{"formula": "Mg5Zn4", "sg": "I4/mmm", "xc": "HISS", "density of states within about 0.4 eV of the Fermi level [states/eV per atom]": 0.287}
{"formula": "Ta3MoZn8", "sg": "P3m1", "case": "neutral vacancy on the Zn sublattice (site 2 of 4), 36-atom cell", "xc": "r2SCAN+SOC", "density of states within about 0.4 eV of the Fermi level [states/eV per atom]": 0.453}
{"formula": "ScZr4TiSi4", "sg": "P4/m", "xc": "DFT (LDA)", "density of states within about 0.4 eV of the Fermi level [states/eV per atom]": 0.840}
{"formula": "Ta2Ni3", "sg": "P4/nmm", "case": "Hf substituting for Ta (10-fold site), 1 in 16", "xc": "r2SCAN+SOC", "density of states within about 0.4 eV of the Fermi level [states/eV per atom]": 0.457}